Calculated properties

| Crystal | Space group | Case | Method | Remark | Result |
|---|---|---|---|---|---|
| cubic lanthanum aluminate | Pm-3m | under biaxial strain of +2.4% in the (001) plane, other dimensions fixed | r2SCAN+rVV10 | - | strain energy 17.47 meV/atom; average in-plane stress (tensile positive) 10.80 GPa |
| Zr2CSn MAX phase | - | (0001) plane strained biaxially by +0.75% | PBEsol | - | mean atomic volume 17.8 Å^3/atom |
| Co2HfWO8 | Amm2 | - | PBE | not the ground state | density 6.015 g/cm³; ⟨dNN⟩ 1.832 Å; a-axis length 6.621 Å; unit-cell edge length b 5.932 Å; unit-cell edge length c 8.549 Å; average distance from the Hf site to its 4 nearest neighbors 1.962 Å |
| MgMn6Sn6 | P6/mmm | (0001) plane strained biaxially by -1% | MACE-MPA-0 (machine-learned potential) | - | strain energy 1.884 meV/atom; average in-plane stress (tensile positive) -1.705 GPa |
| InAlP2 | P-6m2 | - | PBEsol | - | average vF 3.696 10⁵ m/s |
| WMo3O12 | - | nanosheet, biaxial in-plane strain ε = -2% | LDA | - | directionally averaged hole effective mass (harmonic mean) 1.163 m_0 |
| MnP2FeO6 | R3 | -1.5% biaxial strain in the (0001) plane | MACE-MPA-0 (machine-learned potential) | doubtful: it relaxed to a cell whose proportions differ from the given one's by over 8% | strain energy 1.714 meV/atom; average in-plane stress (tensile positive) -0.810 GPa |
| Pd2Co3 | R-3m | +1.6% biaxial strain in the (001) plane | PBEsol | - | total magnetic moment per atom 1.19 μ_B/atom |